crystal; symmetry; system; method; density of states within about 0.4 eV of the Fermi level [states/eV per atom]
Pt6SnPb; R-3m; 2 + 2 superlattice; DFT-PBEsol; 0.342